compound, symmetry, theory, result
SrAgGaAl2, Imm2, DFT-r2SCAN, ε2 at 3 eV excluding the intraband (Drude) term 14; ε2 at 5 eV excluding the intraband (Drude) term 4.8
La2Rh4ZnGe3, P-4m2, DFT-r2SCAN, ε2 at 3 eV excluding the intraband (Drude) term 13; ε2 at 5 eV excluding the intraband (Drude) term 7.5
tetragonal La2Pt3AgZn4, "P-4m2, No. 115", DFT-r2SCAN, ε2 at 0.5 eV excluding the intraband (Drude) term 87; ε2 at 0.75 eV excluding the intraband (Drude) term 63; ε2 at 1 eV excluding the intraband (Drude) term 37; ε2 at 1.25 eV excluding the intraband (Drude) term 24; ε2 at 1.5 eV excluding the intraband (Drude) term 21; ε2 at 2 eV excluding the intraband (Drude) term 12
orthorhombic SrLa3Se4, "Cmmm, No. 65", r2SCAN+rVV10, ε2 at 3 eV excluding the intraband (Drude) term 0.93; ε2 at 5 eV excluding the intraband (Drude) term 7.5
BaPdRuO6, P312, DFT-r2SCAN, ε2 at 3 eV excluding the intraband (Drude) term 4.8; ε2 at 5 eV excluding the intraband (Drude) term 2.9
tetragonal Sc2Rh4GaGe, "P4/mmm, No. 123", DFT-r2SCAN, ε2 at 0.5 eV excluding the intraband (Drude) term 19; ε2 at 0.75 eV excluding the intraband (Drude) term 12; ε2 at 1 eV excluding the intraband (Drude) term 14; ε2 at 1.25 eV excluding the intraband (Drude) term 17; ε2 at 1.5 eV excluding the intraband (Drude) term 21; ε2 at 2 eV excluding the intraband (Drude) term 19
NbRuGe, Pnma, DFT-r2SCAN, ε2 at 3 eV excluding the intraband (Drude) term 20; ε2 at 5 eV excluding the intraband (Drude) term 11
orthorhombic Ti3Nb13, "Amm2, No. 38", DFT-r2SCAN, ε2 at 0.5 eV excluding the intraband (Drude) term 140; ε2 at 0.75 eV excluding the intraband (Drude) term 50; ε2 at 1 eV excluding the intraband (Drude) term 28; ε2 at 1.25 eV excluding the intraband (Drude) term 21; ε2 at 1.5 eV excluding the intraband (Drude) term 17; ε2 at 2 eV excluding the intraband (Drude) term 15
Ca3NiPd, P21/m, DFT-r2SCAN, ε2 at 0.5 eV excluding the intraband (Drude) term 47; ε2 at 0.75 eV excluding the intraband (Drude) term 47; ε2 at 1 eV excluding the intraband (Drude) term 37; ε2 at 1.25 eV excluding the intraband (Drude) term 27; ε2 at 1.5 eV excluding the intraband (Drude) term 21; ε2 at 2 eV excluding the intraband (Drude) term 11
orthorhombic SrPd2Al10, "Cmcm, No. 63", DFT-r2SCAN, ε2 at 0.5 eV excluding the intraband (Drude) term 135; ε2 at 0.75 eV excluding the intraband (Drude) term 83; ε2 at 1 eV excluding the intraband (Drude) term 60; ε2 at 1.25 eV excluding the intraband (Drude) term 51; ε2 at 1.5 eV excluding the intraband (Drude) term 45; ε2 at 2 eV excluding the intraband (Drude) term 30
CaZn2BiSb, P3m1, r2SCAN+rVV10, ε2 at 3 eV excluding the intraband (Drude) term 30; ε2 at 5 eV excluding the intraband (Drude) term 8.7
Zr2AlSe, Cmcm, DFT-r2SCAN, ε2 at 3 eV excluding the intraband (Drude) term 10; ε2 at 5 eV excluding the intraband (Drude) term 8.8
monoclinic YPt8Sb2, "C2/m, No. 12", DFT-r2SCAN, ε2 at 0.5 eV excluding the intraband (Drude) term 82; ε2 at 0.75 eV excluding the intraband (Drude) term 59; ε2 at 1 eV excluding the intraband (Drude) term 44; ε2 at 1.25 eV excluding the intraband (Drude) term 38; ε2 at 1.5 eV excluding the intraband (Drude) term 29; ε2 at 2 eV excluding the intraband (Drude) term 19
tetragonal Cu5AuGa2, "I4/mmm, No. 139", DFT-r2SCAN, ε2 at 0.5 eV excluding the intraband (Drude) term 51; ε2 at 0.75 eV excluding the intraband (Drude) term 23; ε2 at 1 eV excluding the intraband (Drude) term 8.8; ε2 at 1.25 eV excluding the intraband (Drude) term 6.1; ε2 at 1.5 eV excluding the intraband (Drude) term 7.5; ε2 at 2 eV excluding the intraband (Drude) term 13
tetragonal SrMg9Ir2, "I4_1/amd, No. 141", DFT-r2SCAN, ε2 at 0.5 eV excluding the intraband (Drude) term 100; ε2 at 0.75 eV excluding the intraband (Drude) term 72; ε2 at 1 eV excluding the intraband (Drude) term 46; ε2 at 1.25 eV excluding the intraband (Drude) term 30; ε2 at 1.5 eV excluding the intraband (Drude) term 21; ε2 at 2 eV excluding the intraband (Drude) term 17
tetragonal Ca2PdAg, "P4/mmm, No. 123", DFT-r2SCAN, ε2 at 0.5 eV excluding the intraband (Drude) term 18; ε2 at 0.75 eV excluding the intraband (Drude) term 19; ε2 at 1 eV excluding the intraband (Drude) term 39; ε2 at 1.25 eV excluding the intraband (Drude) term 29; ε2 at 1.5 eV excluding the intraband (Drude) term 18; ε2 at 2 eV excluding the intraband (Drude) term 6.5
tetragonal ScPd7Te2, "I4/mmm, No. 139", DFT-r2SCAN, ε2 at 0.5 eV excluding the intraband (Drude) term 33; ε2 at 0.75 eV excluding the intraband (Drude) term 27; ε2 at 1 eV excluding the intraband (Drude) term 34; ε2 at 1.25 eV excluding the intraband (Drude) term 29; ε2 at 1.5 eV excluding the intraband (Drude) term 38; ε2 at 2 eV excluding the intraband (Drude) term 27
tetragonal Ca2RhPd, "P4/mmm, No. 123", DFT-r2SCAN, ε2 at 0.5 eV excluding the intraband (Drude) term 38; ε2 at 0.75 eV excluding the intraband (Drude) term 41; ε2 at 1 eV excluding the intraband (Drude) term 34; ε2 at 1.25 eV excluding the intraband (Drude) term 23; ε2 at 1.5 eV excluding the intraband (Drude) term 16; ε2 at 2 eV excluding the intraband (Drude) term 9.8
tetragonal AgGa5Sn, "P4/mmm, No. 123", DFT-r2SCAN, ε2 at 0.5 eV excluding the intraband (Drude) term 96; ε2 at 0.75 eV excluding the intraband (Drude) term 85; ε2 at 1 eV excluding the intraband (Drude) term 76; ε2 at 1.25 eV excluding the intraband (Drude) term 63; ε2 at 1.5 eV excluding the intraband (Drude) term 39; ε2 at 2 eV excluding the intraband (Drude) term 21
hexagonal ErHg3, "P6_3/mmc, No. 194", DFT-r2SCAN, ε2 at 3 eV excluding the intraband (Drude) term 9.6; ε2 at 5 eV excluding the intraband (Drude) term 5.3
monoclinic SrPd9Ge3, "C2/m, No. 12", DFT-r2SCAN, ε2 at 3 eV excluding the intraband (Drude) term 10; ε2 at 5 eV excluding the intraband (Drude) term 5.5
orthorhombic Ca2Rh3P3, "Immm, No. 71", DFT-r2SCAN, ε2 at 0.5 eV excluding the intraband (Drude) term 51; ε2 at 0.75 eV excluding the intraband (Drude) term 42; ε2 at 1 eV excluding the intraband (Drude) term 35; ε2 at 1.25 eV excluding the intraband (Drude) term 29; ε2 at 1.5 eV excluding the intraband (Drude) term 23; ε2 at 2 eV excluding the intraband (Drude) term 16
orthorhombic Sc6Ag5Zn, "Cmmm, No. 65", DFT-r2SCAN, ε2 at 0.5 eV excluding the intraband (Drude) term 64; ε2 at 0.75 eV excluding the intraband (Drude) term 20; ε2 at 1 eV excluding the intraband (Drude) term 9.2; ε2 at 1.25 eV excluding the intraband (Drude) term 10; ε2 at 1.5 eV excluding the intraband (Drude) term 8.7; ε2 at 2 eV excluding the intraband (Drude) term 7.1
MoCo3Ga2, P4/mmm, DFT-r2SCAN, ε2 at 0.5 eV excluding the intraband (Drude) term 59; ε2 at 0.75 eV excluding the intraband (Drude) term 47; ε2 at 1 eV excluding the intraband (Drude) term 35; ε2 at 1.25 eV excluding the intraband (Drude) term 27; ε2 at 1.5 eV excluding the intraband (Drude) term 30; ε2 at 2 eV excluding the intraband (Drude) term 19
cubic MoMn3N, "Pm-3m, No. 221", DFT-r2SCAN, ε2 at 0.5 eV excluding the intraband (Drude) term 89; ε2 at 0.75 eV excluding the intraband (Drude) term 65; ε2 at 1 eV excluding the intraband (Drude) term 53; ε2 at 1.25 eV excluding the intraband (Drude) term 39; ε2 at 1.5 eV excluding the intraband (Drude) term 32; ε2 at 2 eV excluding the intraband (Drude) term 22
Ca2Au4ZnGa3, P-4m2, DFT-r2SCAN, ε2 at 3 eV excluding the intraband (Drude) term 4.9; ε2 at 5 eV excluding the intraband (Drude) term 6.0
LaIrCuSi2, I-4m2, DFT-r2SCAN, ε2 at 3 eV excluding the intraband (Drude) term 10; ε2 at 5 eV excluding the intraband (Drude) term 8.3
tetragonal MgTa2Ni9, "P4/mmm, No. 123", DFT-r2SCAN, ε2 at 3 eV excluding the intraband (Drude) term 23; ε2 at 5 eV excluding the intraband (Drude) term 7.8
monoclinic Zr2NiGe, "P2_1/m, No. 11", DFT-r2SCAN, ε2 at 0.5 eV excluding the intraband (Drude) term 79; ε2 at 0.75 eV excluding the intraband (Drude) term 39; ε2 at 1 eV excluding the intraband (Drude) term 23; ε2 at 1.25 eV excluding the intraband (Drude) term 22; ε2 at 1.5 eV excluding the intraband (Drude) term 21; ε2 at 2 eV excluding the intraband (Drude) term 15
monoclinic Ba2Pd6GeTe, "C2/m, No. 12", DFT-r2SCAN, ε2 at 0.5 eV excluding the intraband (Drude) term 28; ε2 at 0.75 eV excluding the intraband (Drude) term 27; ε2 at 1 eV excluding the intraband (Drude) term 19; ε2 at 1.25 eV excluding the intraband (Drude) term 16; ε2 at 1.5 eV excluding the intraband (Drude) term 16; ε2 at 2 eV excluding the intraband (Drude) term 17
cubic TiPdAuGa, "F-43m, No. 216", DFT-r2SCAN, ε2 at 3 eV excluding the intraband (Drude) term 16; ε2 at 5 eV excluding the intraband (Drude) term 9.2
La9Sb5O5, P4/n, r2SCAN+rVV10, ε2 at 0.5 eV excluding the intraband (Drude) term 3.5; ε2 at 0.75 eV excluding the intraband (Drude) term 1.9; ε2 at 1 eV excluding the intraband (Drude) term 1.1; ε2 at 1.25 eV excluding the intraband (Drude) term 1.3; ε2 at 1.5 eV excluding the intraband (Drude) term 3.2; ε2 at 2 eV excluding the intraband (Drude) term 5.4